Calculated properties

r²SCAN+rVV10 gives the reaction Se-Se + HCl → Se-Cl + H-Se of one molecule with one Se-Se bond in amorphous GeSe2 (at one 2.35 Å bond picked as typical, with the attacked Se bonded to 1 Se and 1 Ge, and the leaving Se to 1 Se and 1 Ge at an angle of 99° to the bond, in the product) (remark: a learned potential made the glass) a Bader charge of the attacked Se of 0.01 e, a Bader charge of the leaving Se of -0.28 e, a Bader charge of the molecule's Cl of -0.36 e and a Bader charge of the transferred H of 0.06 e.